Calculated properties

* hyperkagome Na₄Ir₃O₈: DFT-r2SCAN density 7.27 g/cm³, energy above competing phases 24 meV/atom, cohesive energy 4.50 eV/atom
* tetragonal Zn₃Si₇P₆ (P-42m): LAK density 3.04 g/cm³, energy above competing phases 28 meV/atom
* orthorhombic MnGeTeO₆ (Pna2₁): r2SCAN+U+rVV10 density 5.47 g/cm³, energy above competing phases 170 meV/atom
* hexagonal PrCo₃Cu₂ (P6/mmm): DFT-r2SCAN density 8.34 g/cm³, energy above competing phases 57 meV/atom, states at Fermi level 0.38 per eV per atom
* orthorhombic HfAl₃Si (Pmma): DFT-r2SCAN density 5.88 g/cm³, energy above competing phases 49 meV/atom, cohesive energy 4.66 eV/atom, states at Fermi level 0.34 per eV per atom
* monoclinic Ge₂TeS₆ (C2/c): r2SCAN+rVV10 density 3.71 g/cm³, energy above competing phases 99 meV/atom, cohesive energy 3.40 eV/atom
* tetragonal BaPd₂Al₂ (I4/mmm): DFT-r2SCAN density 6.11 g/cm³, energy above competing phases 64 meV/atom, cohesive energy 4.18 eV/atom, states at Fermi level 0.46 per eV per atom
* monoclinic Bi₂RuO₇ (P2₁): r2SCAN+rVV10 density 7.20 g/cm³, energy above competing phases 60 meV/atom, cohesive energy 4.23 eV/atom
* CaCuMgVSe4 (P-1): DFT-r2SCAN density 4.58 g/cm³, energy above competing phases 83 meV/atom, cohesive energy 4.05 eV/atom, states at Fermi level 0.21 per eV per atom
* tetragonal Hg₂SnS₄ (P-42m): r2SCAN+rVV10 density 6.00 g/cm³, energy above competing phases 65 meV/atom, cohesive energy 2.76 eV/atom
* monoclinic ZrVSbO₇ (P2₁/m): r2SCAN+rVV10 density 4.37 g/cm³, energy above competing phases -1 meV/atom, cohesive energy 5.91 eV/atom
* triclinic MnFeSe₂I (P-1): r2SCAN+rVV10 density 4.73 g/cm³, energy above competing phases 47 meV/atom, cohesive energy 3.63 eV/atom
* orthorhombic Zn₂Sb₂S₅ (Pba2): r2SCAN+rVV10 density 4.09 g/cm³, energy above competing phases 93 meV/atom, cohesive energy 3.22 eV/atom
* monoclinic diindium trisulfide (Cc), treated as non-magnetic: r2SCAN+rVV10 density 4.17 g/cm³, cohesive energy 3.61 eV/atom [experiment: In2S3 (I41/amd): cohesive energy 3.45 eV per atom (heats of formation); In2S3 (β, I41/amd): density 4.61 g/cm³]
* rhombohedral Ni₃Mo₂N₄ (R-3m): DFT-r2SCAN density 8.05 g/cm³, energy above competing phases 68 meV/atom, cohesive energy 5.16 eV/atom, states at Fermi level 0.10 per eV per atom
* rhombohedral MoFe₄Ir₇ (R3m): DFT-r2SCAN density 16.78 g/cm³, cohesive energy 6.27 eV/atom, states at Fermi level 1.06 per eV per atom